DFT results

Within revTPSS, La6SnPbO4 (Cmmm) (remark: doubtful: it includes the strain energy of another functional's geometry) is found to have an energy of mixing from La3SnO2 and La3PbO2 in the I4/mmm structure of 0.055 meV/atom.